DFT results

Compound	Symmetry	System	Functional	Mean NN distance [Å]	Extent of the slab's atomic coordinates along the surface normal [Å]	Minimum interatomic distance [Å]
Ti2Mo3 intermetallic	C2/m	(100) face, 12.7 Å thick	DFT (PBEsol)	2.576	11.05	2.479
CoGeNiSi	P21	(001) face, 4.6 Å thick	DFT (PBE)	2.351	3.288	2.299